Calculated properties

Q: What does r2SCAN meta-GGA give for the point defect P_Al⁰ in 2H-AlP (36-atom supercell)?
A: The average outward movement of the atoms coordinating the defect site is 0.030 Å and the max. displacement of host atoms is 0.056 Å.

Task: estimate the DFT (PBEsol) result for the point defect Pb_Ba⁰ in PbZrBa2O6 (space group No. 225) (40-atom supercell).
Answer: average outward movement of the atoms coordinating the defect site -0.004 Å and max. displacement of host atoms 0.014 Å

Task: estimate the DFT (PBE) result for the point defect C_N⁰ in Hf3CN2 (space group No. 164) (+0.8% biaxial strain in the (0001) plane (cubic {111}), 24-atom supercell).
Answer: average outward movement of the atoms coordinating the defect site -0.016 Å and max. displacement of host atoms 0.021 Å

Q: What does DFT (PBE) give for the point defect V_Al⁰ in ordered Sc0.6Al0.4N (space group No. 166) (40-atom supercell)?
A: The average outward movement of the atoms coordinating the defect site is 0.116 Å and the max. displacement of host atoms is 0.120 Å.

Task: estimate the DFT (PBE) result for the point defect Ge_Si⁰ in ordered Ge1.5Si1.5N4 (space group No. 146) (28-atom supercell).
Answer: average outward movement of the atoms coordinating the defect site 0.096 Å and max. displacement of host atoms 0.104 Å

Q: What does DFT (PBE) give for the point defect Zr_Ti⁰ in ordered Zr0.75Ti0.25N (space group No. 221) (32-atom supercell)?
A: The average outward movement of the atoms coordinating the defect site is 0.045 Å and the max. displacement of host atoms is 0.045 Å.

Task: estimate the r2SCAN+D3(BJ) result for the point defect V_Se⁰ (site 3 of 5) in ordered Sb2Se1.25S1.75 (space group No. 6) (40-atom supercell).
Answer: average outward movement of the atoms coordinating the defect site -0.216 Å and max. displacement of host atoms 0.781 Å

Q: What does DFT (PBEsol) give for the point defect V_Al⁰ (site 1 of 2) in Al2GaInO6 (space group No. 146) (40-atom supercell)?
A: The average outward movement of the atoms coordinating the defect site is 0.241 Å and the max. displacement of host atoms is 0.384 Å.